Calculated properties

According to r2SCAN, rhombohedral Mg3Rh4Ge (magnesium rhodium germanide) [R-3m] (remark: metallic, and in good metals electrons carry most of the heat) has a Pugh's ratio B/G of 1.83, a longitudinal sound velocity of 5.70 km s⁻¹, a shear wave velocity of 3.21 km s⁻¹, an average sound velocity of 3.57 km s⁻¹, a Debye temperature TD of 438 K and a κ_min of 1.1 W m⁻¹ K⁻¹.
At the r²SCAN+U level, monoclinic Na3Mg2NpO6 (sodium magnesium neptunium oxide) [C2/m] shows a hull distance of 44 meV/atom and a D_calc of 5.28 g/cc.